Simulation summary

Within HSE06, Cs2PdH4 (P42/mnm) (+2.4% uniaxial strain along [001]) is found to have a theoretical E_g^dir of 4.154 eV.
ordered ZnS0.4Te0.6 (#44) was studied in r2SCAN (remark: without LO-TO splitting), where its maximum zone-center phonon frequency (no LO-TO splitting) equals 299 cm^-1.
Within MACE-MPA-0 (machine-learned potential), BaIrRh (#74) is found to have a lowest zone-center optical phonon frequency (negative if imaginary) of 40.18 cm^-1.
ordered Cd0.2Zn0.8O (#160) (+1% (0001) biaxial strain) was studied in DD-r2SCANH, where its theoretical band gap equals 2.2 eV.
Li2LaScTe4 (P2/m) was studied in r2SCAN, where its heat of formation equals -1.5 eV per atom.
Within HSE06, VAlB (#63) is found to have a cell volume per atom of 11 Å³ per atom.
Within LDA, Rb2V2Br5Cl (#38) (remark: not the ground state; doubtful: it includes the strain energy of another functional's geometry) is found to have a mixing energy relative to RbVBr3 and RbVCl3 in the P63/mmc structure of 9.829 meV atom⁻¹.
Within SOGGA, Pd4AuSn (C2/m) (+0.75% uniaxial strain along [001]) is found to have an average DOS within approximately ±0.2 eV of the Fermi level of 0.426 states/eV per atom, a strain-induced change in total energy of 0.370 meV atom⁻¹ and a uniaxial normal stress (compression negative) of 0.978 GPa.
Nb2Mo2Se5Te3 (#156) was studied in rVV10, where its heat of formation equals -0.5 eV per atom.
Ga4Al3N3Sb4 (#160) was studied in PBEsol, where its elastic stiffness constant C44 equals 13.12 GPa, its Poisson's ratio (Voigt–Reuss–Hill average) equals 0.397, its longitudinal sound velocity v_l (polycrystalline) equals 3.760 km/s, its transverse elastic wave velocity in the polycrystal equals 1.551 km/s and its Θ_D (elastic) equals 192.7 K.
Within SCAN+rVV10, AlGaTe5 (#82) is found to have a theoretical band gap of 1.4 eV.
Within PBEsol, Sr2La2O2Te3 (#12) is found to have a cell volume per atom of 28 Å³ per atom.